Computed values

crystal & space group & system & method & remark & result \\
\hline
kawazulite (Bi2Te2Se) & - & carbon dopant on a selenium site, 1 of 7 replaced & TM & doubtful: it includes the strain energy of another functional's geometry & energy of substitution 5.65 eV \\
Sb2TeSe2 & No. 12 & - & r2SCAN+rVV10 & doubtful: it includes the strain energy of another functional's geometry & formation energy referenced to the R-3m phases of Sb2Te3 and Sb2Se3 -7.179 meV/atom \\
L12 Cu3Pd & No. 221 & arsenic dopant on a copper site, 8.33% As substitution & DFT-HSE06 & - & density of electronic states g(E) within roughly 0.4 eV on either side of the Fermi level 0.185 states/eV per atom \\
PtRuO4(010) surface & No. 14 & 4.5-Å-thick slab & DFT-r2SCAN & - & computed E_g 0.00 eV \\
Co5Pt3Ge4 & Pm & - & DFT-r2SCAN & - & theoretical density 12.27 g cm⁻³; average nearest-neighbor distance ⟨d_NN⟩ 2.447 Å; a-axis lattice constant 5.133 Å; b-axis lattice constant 3.900 Å; length of lattice vector c 7.911 Å; conventional unit-cell parameter β 90.36 degrees \\
AlGa2N2P & No. 44 & neutral vacant aluminum site, 30-atom host supercell & DFT-PBEsol & - & computed occupied-unoccupied gap 0.380 eV \\
La3O8 & No. 162 & - & SevenNet-l3i5 (machine-learned potential) & - & ΔH_f -1.61 eV/atom \\
Ag5Ca & No. 216 & neutral vacant calcium site, 24-atom supercell, Ca-rich conditions & DFT-HSE06 & doubtful: it includes the strain energy of another functional's geometry & energy of formation 2.26 eV \\
Al4PdSi(11-20) surface & No. 166 & 8.5-Å-thick slab & vdW-DF-cx & doubtful: it includes the strain energy of another functional's geometry & γ_surf 1.22 J/m² \\
Ta3HfSi2(110) surface & No. 42 & 4.4-Å-thick slab & HISS+SOC & - & density of electronic states g(E) within roughly 0.2 eV on either side of the Fermi level 0.531 states/eV per atom \\
MgBaS2(001) surface & No. 62 & 13.8-Å-thick slab & DFT-HSE06 & doubtful: the cell's symmetry or starting geometry may have kept it from a lower structure & conduction band minimum below the vacuum level 3.07 eV \\
HfCu2Rb2Te4 & No. 12 & arsenic dopant on a tellurium site (3-fold site), 8.33% As substitution & DFT-r2SCAN & - & a-axis lattice constant 15.68 Å; b-axis lattice constant 4.163 Å; length of lattice vector c 8.579 Å; average bond length at the dopant site (3 nearest neighbors) 2.545 Å; change in average atomic volume -1.382 % \\